Computed values

HSE06 gives monoclinic BiGePd (0 0 1) in C2/m (15.0 Å film) (remark: doubtful) an E$_{vac}$ − E$_{F}$ of 4.12 eV. HSE06 gives a neutral lead-on-tellurium antisite defect (PbTe) (site 4 of 4) in monoclinic Pb$_{5}$SnTe$_{6}$ in P2/m (24-atom cell, from the pure elements) (remark: doubtful: it includes the strain energy of another functional's geometry) an E$_{f}$ of 2.55 eV. r2SCAN gives germanium on the indium site (GeIn) (site 1 of 3) in orthorhombic GaIn$_{3}$N$_{5}$Sc in Imm2 (1 in 15) a substitutional energy of -0.08 eV. MS1 gives a neutral selenium-on-gallium antisite defect (SeGa) in tetragonal GaIn$_{2}$SeTe$_{2}$ in I4mm (30-atom cell) an average DOS within approximately ±0.4 eV of the Fermi level of 0.394 states/eV per atom.